Simulation summary

Compound	Space group	Theory	Nearest neighbours (Cu–Te) [Å]	Nearest neighbours (W–Te) [Å]	Nearest neighbours (Nb–Te) [Å]
Cu₆NbWTe₈	#115	r²SCAN+rVV10	2.57	2.62	2.66